DFT results

At the DFT-r2SCAN level, Ge5C (I-4m2) shows a density of states within about 0.4 eV of the Fermi level of 0.086 states/eV per atom. According to rVV10, ordered Sn0.375Si0.625 (#121) has a density of states within about 0.4 eV of the Fermi level of 0.420 states/eV per atom. Experiment gives Ta (Im-3m) a plasma energy of 6.2 eV. At the LAK level, Ta (Im-3m) shows a density of states within about 0.4 eV of the Fermi level of 1.202 states/eV per atom, a Drude plasma energy (mean over directions) of 8.454 eV and a resistivity times mean free path, ρλ (mean over directions) of 4.623 10⁻¹⁶ Ω m². According to DFT-r2SCAN, TiTaAl2 (#12) has a density of states within about 0.4 eV of the Fermi level of 0.553 states/eV per atom. At the r2SCAN+rVV10 level, Sb substituting for Se (next to 3 Ti) in TiMoS2Se2 (P3m1) (1 in 8) shows a density of states within about 0.4 eV of the Fermi level of 0.309 states/eV per atom. According to LAK, Pb3Ge8C (#6) has a density of states within about 0.4 eV of the Fermi level of 0.269 states/eV per atom. At the DFT (LDA) level, a neutral vanadium-on-Re antisite in VRe2TaO8 (#65) (supercell size: 24 atoms) shows a density of states within about 0.4 eV of the Fermi level of 0.437 states/eV per atom, a spin polarisation near the Fermi level of 7.89 %, a net spin moment of the cell of 1.522 μB and a largest spin moment on one atom of 0.867 μB. At the DFT-PBE level, MoW2N3 (#155) shows a density of states within about 0.4 eV of the Fermi level of 0.552 states/eV per atom, a shear modulus (Hill average) of 168.8 GPa, a Young's modulus (Hill average) of 438.8 GPa, an elastic constant C11 of 626.5 GPa, an elastic constant C12 of 181.2 GPa and an elastic constant C13 of 248.1 GPa. At the rev-vdW-DF2 level, Nb at the Mo position (Nb_Mo) (site 2 of 2) in TiMo3S8 (#187) (x_Nb = 16.7%) shows a density of states within about 0.4 eV of the Fermi level of 0.239 states/eV per atom. According to vdW-DF-C09, AlB2-type ScB2 has a density of states within about 0.4 eV of the Fermi level of 0.299 states/eV per atom. At the PBEsol+D3 level, Cu3Se2 (#8) shows a density of states within about 0.4 eV of the Fermi level of 0.566 states/eV per atom. According to LAK, TiTaAlC (#164) has a density of states within about 0.4 eV of the Fermi level of 0.279 states/eV per atom. According to optB88-vdW, Sb at the Sn position (Sb_Sn) (site 2 of 2) in HfTiSn2S8 (#1) (substitution level 1/4) has a density of states within about 0.4 eV of the Fermi level of 0.174 states/eV per atom. According to DFT-PBEsol, Zr2TiN3 (#164) has a density of states within about 0.4 eV of the Fermi level of 0.348 states/eV per atom. At the DFT-r2SCAN level, In substituting for Si (site 1 of 4) in Si6C5Ge (Pmm2) (1 in 24) shows a density of states within about 0.4 eV of the Fermi level of 0.052 states/eV per atom. According to DFT-PBE, Sn at the Si position (Sn_Si) in tetragonal WSi2 (#139) (+2% equibiaxial strain parallel to (001), Sn doping level 25%) has a density of states within about 0.4 eV of the Fermi level of 0.196 states/eV per atom. At the PBE+D3 level, HgLi3 (Fm-3m) shows a density of states within about 0.4 eV of the Fermi level of 0.426 states/eV per atom. According to rev-vdW-DF2, ReMoP2I2 (#26) has a density of states within about 0.4 eV of the Fermi level of 0.557 states/eV per atom. According to DFT-PBEsol, HfCo4Al8 (C2/m) has a density of states within about 0.4 eV of the Fermi level of 0.616 states/eV per atom. According to DFT-PBE, a neutral Ge-on-Mo antisite (Ge_Mo) in WMoGeSi3 (#99) (supercell size: 24 atoms) has a density of states within about 0.4 eV of the Fermi level of 0.308 states/eV per atom. According to WC, SnSi4C3Ge2 (#8) has a density of states within about 0.4 eV of the Fermi level of 0.124 states/eV per atom. At the DFT-PBEsol level, Mn at the Li position (Mn_Li) (next to 8 Li) in Li3In (#225) (substitution level 1/24) shows a density of states within about 0.4 eV of the Fermi level of 0.398 states/eV per atom, a spin polarisation near the Fermi level of -5.48 %, a net spin moment of the cell of 3.331 μB and a largest spin moment on one atom of 3.652 μB. At the DFT-r2SCAN level, ordered Rb0.5K0.5Ba3 (#187) shows a density of states within about 0.4 eV of the Fermi level of 1.533 states/eV per atom. According to SCAN, Sn at the vanadium position (Sn_V) (4-fold site) in V3C2F (#115) (x_Sn = 16.7%) has a density of states within about 0.4 eV of the Fermi level of 0.420 states/eV per atom, a spin polarisation near the Fermi level of 20.75 %, a net spin moment of the cell of 4.89 μB and a largest spin moment on one atom of 1.233 μB. According to DFT-PBEsol, ZrTa2C3 (#164) has a density of states within about 0.4 eV of the Fermi level of 0.291 states/eV per atom. At the DFT (LDA) level, TiMoN2 (#187) shows a density of states within about 0.4 eV of the Fermi level of 0.341 states/eV per atom. At the DFT-PBE level, vanadium at the Ti position in C14 TiFe2 (x_V = 25%) (remark: doubtful) shows a density of states within about 0.4 eV of the Fermi level of 1.286 states/eV per atom, a spin polarisation near the Fermi level of -7.72 %, a net spin moment of the cell of 3.202 μB and a largest spin moment on one atom of 0.777 μB. According to DFT-PBEsol, Zr substituting for Ti (next to 6 Si, 2 Ti and 4 W) in Ti2WMoSi4 (Pmm2) (1 in 8) has a density of states within about 0.4 eV of the Fermi level of 0.458 states/eV per atom. According to DFT-PBE, F at the O position (F_O) in monteponite (CdO) (substitution level 1/16) has a density of states within about 0.4 eV of the Fermi level of 0.037 states/eV per atom. According to DFT (LDA), a neutral P vacancy (V_P) in MoP (#156) (supercell size: 36 atoms) has a density of states within about 0.4 eV of the Fermi level of 0.521 states/eV per atom. According to DFT (LDA), Bi at the Sn position (Bi_Sn) in antifluorite Mg2Sn (substitution level 1/8) has a density of states within about 0.4 eV of the Fermi level of 0.139 states/eV per atom. According to DFT-PBE, In at the Sn position (In_Sn) in Ge5Sn (#119) (substitution level 1/5) has a density of states within about 0.4 eV of the Fermi level of 0.144 states/eV per atom.